* clean Ru(0001) vs. amorphous SiO2 with 4.1 OH/nm², initial uptake of (2,4-dimethylpentadienyl)(ethylcyclopentadienyl)ruthenium after the inhibitor aniline (100 Pa; a full layer wherever it stays), precursor pressure of 10 Pa: transition-state theory on r²SCAN+rVV10 (no better than guessing on published processes) (remark: this method missed its lab check on sticking probabilities; first steps on ideal surfaces, not a film's selectivity; one patch of a glass that a learned potential made; the slab has a lower form; this approach missed its lab check on selectivity; uptake on Ru(0001) may be too high; uptake on SiO2 is rough) log10 of the uptake rate on Ru(0001) over that on SiO2 (250 °C) 7.1, log10 of the uptake rate on Ru(0001) over that on SiO2 (350 °C) 5.8